First-principles data

When SnGe6Si (I-4, tetragonal) (+3% biaxial (001) strain at constant perpendicular cell length) is calculated with SevenNet-0 (machine-learned potential), the lowest optical phonon frequency at Γ (imaginary shown as negative) is 67.00 cm^-1. When Cd2GeO4 (C2/m, monoclinic) (at the lattice parameters of Cd2SnO4) is calculated with DFT (PBEsol), the lowest optical phonon frequency at Γ (imaginary shown as negative) is -70.45 cm^-1. When TiPtS2Se2 (P-3m1, trigonal) (at 3 GPa) is calculated with BEEF-vdW, the lowest optical phonon frequency at Γ (imaginary shown as negative) is 39.88 cm^-1. When SnGe (Pmna) is calculated with HSEsol, the lowest optical phonon frequency at Γ (imaginary shown as negative) is 37.26 cm^-1. When ZnS (P63mc, hexagonal) ((0001)-plane biaxial strain: +1%) is calculated with DFT (r2SCAN), the lowest optical phonon frequency at Γ (imaginary shown as negative) is 18.09 cm^-1, the average electronic part of the relative permittivity is 5.426, the directionally averaged long-wavelength refractive index is 2.329 and the optical birefringence (extraordinary minus ordinary) is -0.013. In the lab, unstrained ZnS (wurtzite, P63mc) shows a size of the birefringence of 0.02. In the lab, unstrained ZnS (zincblende, F-43m) shows an electronic permittivity of 5.14 and a refractive index of 2.3. We ran PET-OMat-S (machine-learned potential) on D019 Sc3In and found that its lowest optical phonon frequency at Γ (imaginary shown as negative) is 98.47 cm^-1. We ran PET-OMAD-S (machine-learned potential) on YAlO2S (P4mm, tetragonal) and found that its lowest optical phonon frequency at Γ (imaginary shown as negative) is 188.5 cm^-1, its lattice thermal conductivity (κxx + κyy + κzz)/3 at 300 K is 22.52 W/(m·K), its lattice thermal conductivity κ⊥ (normal to c) at 300 K is 25.59 W/(m·K), its c-axis lattice thermal conductivity at 300 K is 16.40 W/(m·K) and its isotropic average of the lattice thermal conductivity tensor at 300 K in the absence of isotopic disorder is 22.62 W/(m·K). We ran DFT (r2SCAN) on Ba2LuAuO6 (Fm-3m) and found that its lowest optical phonon frequency at Γ (imaginary shown as negative) is 80.38 cm^-1, its lattice thermal conductivity (κxx + κyy + κzz)/3 at 300 K is 6.366 W/(m·K) and its isotropic average of the lattice thermal conductivity tensor at 300 K in the absence of isotopic disorder is 6.385 W/(m·K). When ScZrF6 (Fm-3m) is calculated with DFT (PBEsol), the lowest optical phonon frequency at Γ (imaginary shown as negative) is 61.09 cm^-1. When CdZn3S3Te (P3m1, trigonal) is calculated with DFT (PBEsol), the lowest optical phonon frequency at Γ (imaginary shown as negative) is 37.32 cm^-1. We ran rVV10 on 3R-MoS2 (+1.2% [1-100]/[0001] shear strain) and found that its lowest optical phonon frequency at Γ (imaginary shown as negative) is 269.0 cm^-1. When Hg2Zn3S2Te3 (R3m, rhombohedral) (+1% biaxial (10-10) strain at constant perpendicular cell length) is calculated with DFT (PBEsol), the lowest optical phonon frequency at Γ (imaginary shown as negative) is 20.14 cm^-1. When Na2CdPbO4 (I-42m, tetragonal) is calculated with DFT (PBEsol), the lowest optical phonon frequency at Γ (imaginary shown as negative) is 78.38 cm^-1. When Co2TiSi2 (I4/mmm, tetragonal) is calculated with HSE12s, the lowest optical phonon frequency at Γ (imaginary shown as negative) is 171.0 cm^-1. We ran GFN1-xTB (tight binding) on TiPt2S2Se4 (P3m1, trigonal) (remark: doubtful: it relaxed to a cell whose proportions differ from the given one's by over 8%) and found that its lowest optical phonon frequency at Γ (imaginary shown as negative) is -44.51 cm^-1. When WPdPt (Cmcm, orthorhombic) ((100)-plane biaxial strain: +2.4%) is calculated with PET-MAD-S 1.6 (machine-learned potential), the lowest optical phonon frequency at Γ (imaginary shown as negative) is 68.82 cm^-1.